DFT results

r2SCAN+rVV10 run on OH-terminated SiO₂(101) (α-cristobalite, single silanols, 4.9 OH nm⁻²), etch step (*NH)SiF3 + HCl(g) → *NH2 + SiClF3(g) (HCl breaking the last Si-N back bond), periodic slab with a lateral area of 1.63 nm² (remark: the reference surface relaxed to a lower form; the saddle covers only a later part of the step) finished: Si-Cl distance at the transition state (a bond that the reaction forms) = 2.02 Å, N-H distance at the transition state (a bond that the reaction forms) = 1.02 Å, scissile Cl–H bond length in the transition structure = 2.85 Å, scissile Si–N bond length in the transition structure = 2.67 Å
r2SCAN+rVV10 run on H-terminated Si(110) (one H per surface Si atom), etch step (*Si)(*SiH)2Si(OCH3) + HCl(g) → (*Si)(*SiH)SiCl(OCH3) + *SiH2 (HCl breaking the Si-Si chain bond), periodic slab with a lateral area of 1.25 nm² finished: Si-Cl distance at the transition state (a bond that the reaction forms) = 2.77 Å, Si-H distance at the transition state (a bond that the reaction forms) = 1.65 Å, scissile Cl–H bond length in the transition structure = 1.93 Å, scissile Si–Si bond length in the transition-state geometry = 2.79 Å, lower bound on the magnitude of the TS imaginary frequency = 375 cm-1